First-principles data

At the r²SCAN+U+rVV10 level, CoCu2O5Sb (C2/m) shows a V/N of 12.0 Å³ per atom.
At the r2SCAN level, Fe4Ge3Ru2TaTi2 (I4/mmm) shows a largest atomic magnetic moment of 1.13 μB, a Js of 0.00 T, a magnitude of the spin polarisation P at the Fermi energy of 0.00 % and a FM stabilisation energy against the most favourable competing order of -60 meV per magnetic atom.
At the r2SCAN level, the (001) surface of Li2YbMgS3 (Pnma) shows a surface energy of 0.64 J/m^2.
At the r2SCAN level, Sb4Sr3Y2 (P2_1/m) shows a V/N of 34.8 Å³ per atom.
According to r2SCAN, AlGe2Ni (I4/mmm) has a magnetic moment per atom of 0.00 μB/atom.
At the r2SCAN level, As2CuLiMn2 (P-4m2) shows a largest atomic magnetic moment of 3.98 μB, a Js of 0.00 T and a FM stabilisation energy against the most favourable competing order of -402.9 meV per magnetic atom.
At the r²SCAN+rVV10 level, C3GaN5 (P2/m) shows a ρ of 2.39 g/cm3, an E_compound − E_competing phases of 128 meV/atom, a cohesion energy of 5.62 eV/atom and a Fermi-level density of states of 0.10 per eV per atom.
According to r2SCAN, GaIr3U2 (Pbcm) has a ρ of 17.68 g/cm3, a cohesion energy of 6.60 eV/atom and a Fermi-level density of states of 0.821 per eV per atom.
At the r2SCAN level, GaMn4V3 (Im-3m) shows an enthalpy of formation of -0.27 eV/atom.
According to r²SCAN+rVV10, B2GeSe5 (Cmcm) has a ρ of 4.00 g/cm3, an E_compound − E_competing phases of 94 meV/atom and a cohesion energy of 3.91 eV/atom.
According to r²SCAN+rVV10, Bi2Cd2LiNa3O (Immm) has a magnetic moment per atom of 0.00 μB/atom.
According to r2SCAN, the Fe4ScZr(331) surface (F-43m) has a surface energy of 2.39 J/m^2.